An O atom (bonded to 1 In, 1 Ga and 2 Zn; 3.47 Å from the defect) at interstitial H (charge +1; as a hydroxyl; nearest metals Zn at 2.3 Å, In at 2.5 Å, Zn at 2.6 Å, Ga at 2.6 Å and Zn at 2.8 Å) in amorphous InGaZnO4 was studied in r2SCAN meta-GGA (remark: not checked against measurements; a learned potential made the glass; without the cell's charged background, about 0.2 eV higher per unit of positive charge; with the core hole its sign may differ), where its O 1s BE shift (initial state only) vs. mean O BE of the defect-free film equals 0.30 eV and its O 1s binding energy shift in the initial-state approximation, relative to the same atom without the defect equals 0.55 eV.